rev-vdW-DF2 run on RuO/Ru(0001) (remark: this method missed its lab check) finished: formation energy (against Ru(s), H2O(g) and H2(g)) = 1.22 eV